Task: estimate the DFT (PBEsol) result for CuAu-ordered In0.5Ga0.5Sb in P-4m2, no. 115.
Answer: atomic volume 31.5 Å³/atom

Task: estimate the DFT (PBE) result for tetragonal Ca2TiRuO6 in P4/mmm, no. 123.
Answer: atomic volume 11.8 Å³/atom

Task: estimate the GW (G0W0@LDA) result for 1T-SnSe2 ((0001) plane strained biaxially by +2%).
Answer: computed minimum direct band gap 0.637 eV
When unstrained SnSe2 (CdI2 type, P-3m1) is measured, the smallest direct gap is 1.97 eV (single crystal, 77 K, allowed direct transitions, optical absorption edge).

Task: estimate the DFT (PBE) result for bcc Fe in Im-3m.
Answer: Θ_D (elastic) 481.6 K
Measurements on Fe (Im-3m) find a Debye temperature of 467 K (α, bulk).

Q: What does PBE0 give for tetragonal Bi2ScAlO6 in P4/mmm, no. 123 (under 2 GPa pressure)?
A: The computed E_gap is 2.50 eV.

Q: What does WC give for trigonal MgZn5O6 in P-3m1, no. 164 (uniaxial strain ∥ [11-20]: -1%)?
A: The atomic volume is 9.5 Å³/atom.

Q: What does DFT-LDA give for monoclinic TiPtSe4 in P2/m, no. 10?
A: The atomic volume is 20.5 Å³/atom.

Q: What does MACE-MPA-0 (machine-learned potential) give for trigonal InPO4 in P3121, no. 152?
A: The ΔE_f is -2.14 eV per atom.

Q: What does DFT (PBEsol) give for monoclinic CrMnO4 in P21/m, no. 11?
A: The a-axis length is 4.628 Å, the b-axis length is 2.871 Å, the c-axis lattice parameter is 9.117 Å, the mass density is 4.689 g/cc, the average nearest-neighbor distance ⟨d_NN⟩ is 1.879 Å and the lattice parameter β (conventional cell) is 91.40 deg.

Q: What does r2SCAN meta-GGA give for MgZnO2 in P4/mmm (+1% biaxial strain in the (001) plane)?
A: The energy difference ΔE with respect to the unstrained lattice is 1.578 meV per atom and the average in-plane stress (tensile positive) is 2.764 GPa.

Task: estimate the DFT (PBEsol) result for hexagonal VNbC2 in P-6, no. 174 (at the lattice parameters of TaNbC2).
Answer: density of electronic states g(E) within roughly 0.4 eV on either side of the Fermi level 0.682 states/eV per atom

Q: What does rev-vdW-DF2 give for monoclinic ordered GeS0.125Se0.875 in Pm, no. 6 (shear strain of +1.2% between the [010] and [100] directions) (remark: doubtful)?
A: The hole conductivity effective mass (directional harmonic mean) is 0.387 m₀.